{"compound": "InAlAsBi", "space_group": "Pmm2", "system": "ε_biax = -3% in the (100) plane, all other strains zero", "method": "PBEsol+D3", "energy relative to the unstrained cell [meV/atom]": 21.91, "mean in-plane stress, positive in tension [GPa]": -4.164}
{"compound": "HfGe3O8", "space_group": "I4/mmm", "method": "HSEsol", "calculated band gap [eV]": 0.98}
{"compound": "PtBe12", "space_group": "I4/mmm", "system": "+1.5% strain applied along the [001] axis", "method": "GGA-PBE", "calculated band gap [eV]": 0.00}
{"compound": "MnNi", "space_group": "R-3m", "method": "GGA-PBEsol", "remark": "doubtful", "density [g/cm³]": 9.165, "mean distance to the nearest neighbour [Å]": 2.423, "lattice constant a [Å]": 2.423, "lattice constant c [Å]": 12.14, "mean distance from the Mn site to its 12 nearest neighbours [Å]": 2.442}